First-principles data

LDA predicts that the (1 0 0) face of Sr2AlBiO6 [No. 87] (d_slab = 8.3 Å) has an ionization potential (IP) of 5.71 eV.
HSE06 gives the (1 0 0) face of inverse trirutile Cr2WO6 [No. 136] (d_slab = 6.8 Å) (remark: not the ground state) a specific surface energy of 1.35 J/m^2.
TASK gives ordered Mg0.25Zn0.75S0.5Te0.5 [No. 6] a calculated maximum bandgap in the neighbourhood of the Fermi energy of 2.126 eV and a calculated occupied-unoccupied gap of 2.126 eV.
r²SCAN gives the (101) surface of Au2SiTe4 [I-42m] (10.4 Å film) an average distance from each atom to its closest neighbor of 2.562 angstrom, a film thickness t from the outermost nuclear positions of 9.354 angstrom and a shortest interatomic distance of 2.490 angstrom.
r2SCAN+D4 predicts that a 2D form of BiSbTe3 [No. 11] (layer number N = 1) has an ionization potential (IP) of 5.31 eV.
r²SCAN predicts that perovskite GdTiO3 has an electronic density of states near the Fermi level (within about 0.4 eV) of 0.388 states/eV per atom, a spin polarisation near the Fermi level of 28.48 % and a max. atomic spin moment ms of 6.792 Bohr magnetons.
SCAN+rVV10 predicts that the (0001) face of YF3 [No. 165] (d_slab = 10.4 Å) has an ionization potential (IP) of 9.25 eV.
AM05 predicts that ZrNiB4 [No. 65] has an electronic density of states near the Fermi level (within about 0.4 eV) of 0.308 states/eV per atom.
HSEsol gives the (11-20) face of CuPt-ordered GaP0.5As0.5 [No. 160] (d_slab = 5.9 Å) an ionization potential (IP) of 5.67 eV.
HSE06 predicts that B2PSb [No. 160] has a calculated direct band gap of 1.747 eV.
GGA-PBEsol predicts that the (1 0 1) face of Ti4WGe3 [No. 140] (d_slab = 11.3 Å) has a specific surface energy of 2.12 J/m^2.
HSE06 gives AuAg4In [C2/m] a calculated band gap of 0.00 eV.
r²SCAN gives AuSnBi [No. 216] an electronic density of states near the Fermi level (within about 0.4 eV) of 0.376 states/eV per atom.
r2SCAN+D3(BJ) predicts that a neutral selenium antisite on the sulfur site (Se_{S}) in ordered In0.5Ga0.5S0.25Se0.75 [No. 156] (32 atoms per supercell) has a calculated maximum bandgap in the neighbourhood of the Fermi energy of 1.136 eV and a calculated occupied-unoccupied gap of 1.136 eV.
r2SCAN+D3(BJ) predicts that Ta2WS6 [No. 12] has a ΔEf of -1.09 eV per atom.
r²SCAN predicts that the (11-20) face of Zr2TaC2N [No. 156] (d_slab = 9.7 Å) has an electronic density of states near the Fermi level (within about 0.2 eV) of 0.340 states/eV per atom.
HSE06 gives the (1 0 0) face of Sr2NiO3Cl [No. 129] (d_slab = 3.8 Å) a magnetic moment per atom of 0.14 Bohr magnetons per atom.
HSEsol gives Ca4Pt3 [No. 166] an electronic density of states near the Fermi level (within about 0.4 eV) of 0.292 states/eV per atom.
LDA gives a 2D form of In2SSe2 [No. 12] (layer count 2) an electron effective mass m* of 0.14 m₀.
r²SCAN gives a neutral V vacancy (site 4 of 5) in V11Ir [C2/m] (24-atom cell) an average outward movement of the atoms coordinating the defect site of -0.109 angstrom and a largest displacement of a host atom of 0.120 angstrom.
GGA-PBEsol gives ScHfIrCu [F-43m] a unit-cell edge length a of 6.423 angstrom, a D_calc of 12.02 g/cm³, an average distance from each atom to its closest neighbor of 2.781 angstrom and an average distance from Ir to its 8 nearest neighbors of 2.781 angstrom.
rev-vdW-DF2 predicts that HfTaSe4 [No. 2] has an electronic density of states near the Fermi level (within about 0.4 eV) of 0.389 states/eV per atom.
r²SCAN gives the neutral zinc self-interstitial (Zn_{i}) in ordered Cd0.125Zn0.875Se0.125Te0.875 [No. 6] (32 atoms per supercell) a largest displacement of a host atom of 0.175 angstrom.
r²SCAN gives Pt substituting for Co in Ta2CoSi2 [C2/m] (1 in 6) a unit-cell edge length a of 9.681 angstrom, a length of lattice vector b of 3.682 angstrom, a lattice parameter c of 9.051 angstrom, an average distance from the impurity site to the 4 nearest atoms of 2.345 angstrom and a ΔV/V (per-atom volumes) of 1.753 %.
r²SCAN predicts that a phosphorus substitutional on sulfur (P_{S}) in Sc3Te2S2 [No. 2] (substituted fraction x = 1/10) has an electronic density of states near the Fermi level (within about 0.4 eV) of 0.284 states/eV per atom.
HSE06 predicts that the (1 1 0) face of Hf2FeCu [No. 123] (d_slab = 6.6 Å) has a calculated band gap of 0.00 eV.
HSE06 predicts that a palladium substitutional on tin (Pd_{Sn}) in chalcopyrite CdSnP2 [No. 122] (substituted fraction x = 1/8) has a substitution energy of 1.96 eV.
PET-OMat-S (machine-learned potential) gives the (1 1 0) face of PtPdCu2 [No. 225] (d_slab = 4.2 Å) a specific surface energy of 1.49 J/m^2.
GGA-PBEsol predicts that the (0 0 1) face of In2Te [No. 12] (d_slab = 12.6 Å) has a calculated band gap of 0.00 eV.
PET-OMAD-S (machine-learned potential) predicts that CsGaP [No. 71] has a K0 of 22 GPa.
r2SCAN+SOC gives an iron substitutional on nickel (Fe_{Ni}) in WCo2Ni [No. 123] (substituted fraction x = 1/8) (remark: doubtful: the average over energy may be far from the value at the Fermi level itself, and can even change the other way) an electronic density of states near the Fermi level (within about 0.4 eV) of 0.752 states/eV per atom.
GGA-PBEsol gives V3W3N4 [No. 99] a K0 of 343 GPa.